First-principles data

[HSE06 hybrid DFT] calcium lanthanum selenide (CaLa2Se4) (I-42d, #122): computed VBM–CBM gap = 2.57 eV
[r2SCAN meta-GGA] lutetium cobalt boride (Lu3Co4B14) (Cmmm, #65): cell volume per atom = 8.7 Å3/atom
[r2SCAN meta-GGA] lithium magnesium fluoride (Li2MgF4) (I4/mmm, #139): bulk modulus = 69 GPa
[r2SCAN meta-GGA] tantalum nickel carbide (Ta2NiC) (P6_3/mmc, #194): magnetization M = 0.00 μB per atom
[DFT (PBE)] Li3PSe4 (Pmn2_1, #31): mass density = 3.23 g/cc, cohesive energy = 3.13 eV atom⁻¹
[r2SCAN meta-GGA] zirconium nitride (Zr4N3) (I4/mmm, #139): magnetization M = 0.00 μB per atom
[r2SCAN meta-GGA] rubidium sodium platinum carbide (RbNa3Pt2C4) (P2_1/m, #11): formation energy per atom = -0.13 eV atom⁻¹
[r²SCAN+rVV10] cesium sodium tin arsenide (CsNaSnAs2) (I-4m2, #119): cell volume per atom = 29.9 Å3/atom
[DFT (PBE)] UZr4N5 (I4/m): mass density = 8.89 g/cc, energy relative to the most stable decomposition products = -20 meV/atom, cohesive energy = 7.42 eV atom⁻¹, density of states at the Fermi level = 0.48 per eV per atom
[r2SCAN meta-GGA] La-Co-Ni compound LaCo3Ni2 (Cmmm, #65): mass density = 8.30 g/cc, energy relative to the most stable decomposition products = 89 meV/atom, cohesive energy = 4.62 eV atom⁻¹, density of states at the Fermi level = 0.84 per eV per atom
[r²SCAN+rVV10] Tl2Au2SnS4 (Ibam): mass density = 7.70 g/cc, cohesive energy = 3.45 eV atom⁻¹
[HSE06 hybrid DFT] rubidium potassium aluminum fluoride (Rb2KAlF6) (Fm-3m, #225): computed VBM–CBM gap = 8.92 eV
[r2SCAN meta-GGA] Cs10Cu9Br6Cl14 (P-1): cell volume per atom = 35.5 Å3/atom
[DD-RSH-CAM with spin-orbit coupling] InSiSe3 (R-3): computed DD-RSH-CAM minimum direct gap minus fundamental gap = 0.34 eV
[r2SCAN meta-GGA] BeCaO4Si (Cc, #9): formation energy per atom = -3.17 eV atom⁻¹
[DFT (PBE)] ε-Fe3N: mass density = 7.48 g/cc, energy relative to the most stable decomposition products = 1 meV/atom, cohesive energy = 5.07 eV atom⁻¹, density of states at the Fermi level = 0.72 per eV per atom [experiment: density = 7.36 g/cm³]
[r²SCAN+rVV10] silver iron chromium fluoride (AgFeCrF7) (Cmc2_1, #36): maximum magnetic moment on an individual atom = 3.98 μB, magnetisation μ_0M = 0.00 T, FM stabilisation energy against the most favourable competing order = -103 meV per magnetic atom
[r2SCAN meta-GGA] tetragonal Cu2S: formation energy per atom = -0.20 eV atom⁻¹ [experiment: Cu2S (phase not stated): formation enthalpy = -79.5 kJ/mol]
[r2SCAN meta-GGA] D019 Co3Pt (P63/mmc): cell volume per atom = 12.0 Å3/atom
[r2SCAN meta-GGA] W-Ni-Be compound W6Ni16Be7 (Fm-3m, #225): formation energy per atom = -0.15 eV atom⁻¹
[r²SCAN+rVV10] Al2ClF5 (Cmcm, #63): formation energy per atom = -3.47 eV atom⁻¹
[HSE06 hybrid DFT] rubidium lithium fluoride (RbLiF2) (C2/c, #15): computed minimum direct energy gap = 8.59 eV
[a test of r²SCAN's magnetic order (no splitting calculated)] chromium vanadium fluoride (Cr2VF6) (P2_1/c, #14): HSE06 mean altermagnetic band splitting = 0.000 eV
[HSE06 hybrid DFT] hexagonal Gd2O3: formation energy per atom = -3.51 eV atom⁻¹ [experiment: Gd2O3 (Ia-3): formation enthalpy = -1817.1 kJ/mol (298 K)]